Calculated properties

At the r²SCAN level, the (110) surface of PdAu$_8$ [I4/mmm] (6.1 Å thick film) shows a surface energy σ of 1.09 J/m^2.